PtCaP (space group P213), (001) surface plane, 9.3 Å film by TASK → workfunction 3.60 eV
half-Heusler BiPdGd, (110) surface plane, 11.8 Å film by HSE → workfunction 3.54 eV
InSbSe2 (space group R-3m), (11-20) surface, 10.4 Å film by DFT-LDA → workfunction 4.32 eV
PdRhIr (space group P-3m1), (10-10) surface plane, 4.7 Å film by GGA-PBEsol → workfunction 5.27 eV
AgSb2Te4 (space group R-3m), sheet, 1 layer by PBEsol+D3(BJ) → workfunction 4.82 eV
TaHf2Se6, V_Se^{0} (next to 3 Hf) in a sheet, 27-atom cell by HSE (remark: doubtful) → workfunction 4.98 eV
Al2ZnBa2 (space group Immm), (010) surface plane, 10.3 Å film by GGA-PBEsol → workfunction 3.34 eV
Rh8Ti, thin (110)-oriented layer, about 11 Å thick ({100} on the underlying cubic axes) by BLYP → workfunction 4.59 eV